Simulation summary

| Compound | Symmetry | System | Theory | Remark | Result |
|---|---|---|---|---|---|
| wurtzite GaN | P63mc | Li on Ga's site next to Mg on Ga's site, charge -1, spin 1, about Cs symmetry, nucleus: Ga with 4 N at 1.92 to 1.96 Å, 5.13 Å from the atom with the most spin | DD-PBE0 on HSE06 geometries | - | ⁶⁹Ga quadrupolar coupling constant C_Q 13.0 MHz; integrated spin magnetization in the atom's Voronoi volume -0.004 electrons |
| beta-Ga2O3 | - | Zn–N complex (Zn_Ga–N_O), charge +3, spin 1/2, on the Ga site with 4 O at a mean 1.84 Å and the O site with 3 Ga at a mean 1.91 Å, about Cs symmetry, nucleus: Ga with 6 O at 1.86 to 2.25 Å, 2.62 Å from the atom with the most spin | DD-PBE0 on HSE06 geometries | the sign means little, as η is near 1 | ⁶⁹Ga quadrupolar coupling constant C_Q -35.3 MHz |
| ZnGaInO4 | P2/m | Li–Hf complex (Li_Zn–Hf_In), Ga and Zn ordered in rows, charge +1, spin 1/2, on the In site with 6 O at a mean 2.19 Å, about C1 symmetry, nucleus: Ga with 5 O at 1.86 to 2.11 Å, 1.97 Å from the atom with the most spin, the higher in isotropic coupling's size of 2 such | PBEsol on HSE06 geometries | - | ⁶⁹Ga quadrupolar coupling constant C_Q 14.9 MHz; integrated spin magnetization in the atom's Voronoi volume -0.006 electrons |